According to r2SCAN+U, MnTiCl5 in C2/m has a heat of formation of -1.78 eV per atom.
At the HSE06+D3 level, Na2LaBiTe4 in P2/m shows a heat of formation of -1.11 eV per atom.
According to r2SCAN, Mn2Fe2O5 in Cmcm has a heat of formation of -1.77 eV per atom.
At the r2SCAN level, nickel monophosphide in Pbca shows a heat of formation of -0.47 eV per atom.